Computed values

Q: What does HSE06 give for Mn₂N (P3̄1m, no. 162) (remark: doubtful)?
A: The lowest optical phonon at the zone centre (negative if imaginary) is 122.6 cm⁻¹.

Task: estimate the PET-OMat-S (machine-learned potential) result for NbWCo6 (P-3m1).
Answer: lowest optical phonon at the zone centre (negative if imaginary) 102.2 cm⁻¹

Task: estimate the PBEsol result for ordered Mo₀.₅W₀.₅O₃ (P4mm, no. 99) (-3% biaxial strain in the (001) plane).
Answer: lowest optical phonon at the zone centre (negative if imaginary) -151.9 cm⁻¹

Q: What does PBEsol give for Co₂Ga₂Sn (P3̄m1, no. 164)?
A: The lowest optical phonon at the zone centre (negative if imaginary) is 116.3 cm⁻¹.

Task: estimate the PBEsol result for Ba₄N₂S (Fd3̄m, no. 227).
Answer: lowest optical phonon at the zone centre (negative if imaginary) 33.23 cm⁻¹

Q: What does rVV10 give for HfZrTaS₆ (Cm, no. 8)?
A: The lowest optical phonon at the zone centre (negative if imaginary) is 58.19 cm⁻¹.

Q: What does HSE06 give for CaYCo2Si (Imm2)?
A: The lowest optical phonon at the zone centre (negative if imaginary) is 127.5 cm⁻¹.

Task: estimate the PBEsol result for Ba₅Pt₂Sn (I4/mcm, no. 140).
Answer: lowest optical phonon at the zone centre (negative if imaginary) 36.57 cm⁻¹

Q: What does PET-OMat-S (machine-learned potential) give for As3Al2N3P2 (Cm)?
A: The lowest optical phonon at the zone centre (negative if imaginary) is 52.81 cm⁻¹.

Q: What does MACE-MPA-0+D3(BJ) (machine-learned potential) give for As₄SO₇ (P1̄, no. 2)?
A: The lowest optical phonon at the zone centre (negative if imaginary) is 41.94 cm⁻¹.

Q: What does EAM (force field) give for Fe5Co4Pt (P4/mmm) (remark: doubtful: it relaxed to a cell whose proportions differ from the given one's by over 8%)?
A: The lowest optical phonon at the zone centre (negative if imaginary) is 75.30 cm⁻¹.

Q: What does HSE06+D3(BJ) give for C₃H₉ISn (P2₁/m, no. 11) (at 3 GPa)?
A: The lowest optical phonon at the zone centre (negative if imaginary) is -157.3 cm⁻¹.